Simulation summary

Q: What does an independent-particle absorption spectrum (r2SCAN+rVV10, shifted to HSE06's gap) give for ZnAlSbS in R3m?
A: The birefringence (λ = 589 nm) is 0.083, the 589 nm refractive index is 3.00 and the calculated blueshift of the optical absorption onset from the electronic band gap is 1.36 eV.

Q: What does r2SCAN+rVV10 give for Hg2Zn2(SO4)3 in R-3c?
A: The net spin moment is 0.00 μB per atom.

Q: What does r2SCAN give for tetragonal ReSiP in I4mm?
A: The net spin moment is 0.00 μB per atom.

Q: What does r2SCAN give for trigonal Tl4Nb2O7 in P-3m1?
A: The formation energy is -1.92 eV/atom.

Q: What does HSE06 give for monoclinic SiTeSe in Cc?
A: The calculated electronic band gap is 2.25 eV.

Task: estimate the HSE06 result for CsZnPSe4 in I222.
Answer: calculated min. direct gap 2.86 eV

Q: What does PBEsol give for CaRu2P2 in I4/mmm?
A: The formation energy is -0.98 eV/atom.

Q: What does r2SCAN+rVV10 give for GeSiP2 in P3m1?
A: The ρ is 3.16 g/cm3, the E_hull (compound itself excluded from the hull) is 56 meV per atom and the E_coh is 4.07 eV/atom.

Q: What does r2SCAN give for cubic Fe2RuGe in F-43m?
A: The ρ is 9.39 g/cm3, the E_hull (compound itself excluded from the hull) is 57 meV per atom, the E_coh is 4.99 eV/atom and the electronic density of states at the Fermi level N(EF) is 0.57 per eV per atom.

Q: What does r2SCAN give for rhombohedral CeThC2 in R-3m?
A: The net spin moment is 0.00 μB per atom.

Task: estimate the r2SCAN result for ReSbO6 in R-3.
Answer: formation energy -1.50 eV/atom

Q: What does r2SCAN+rVV10 give for rhombohedral strontium hexafluorosilicate (SrSiF6) in R-3m?
A: The atomic volume is 11.4 A^3/atom.

Q: What does r2SCAN give for cubic Sc2IrIn in Fm-3m?
A: The formation energy is -0.73 eV/atom.

Task: estimate the r2SCAN result for rhombohedral Y3Ir2 in R-3.
Answer: √⟨v_F²⟩ 2.67 10⁵ m/s

Q: What does r2SCAN, for the best-conducting or the mean polarisation give for BaRh2 in Fd-3m?
A: The lowest plasmon energy for the electric field along the most conductive direction or averaged over directions is 8.86 eV.

Q: What does r2SCAN+rVV10 give for tetragonal RbTlS2 in I4/mcm?
A: The net spin moment is 0.00 μB per atom.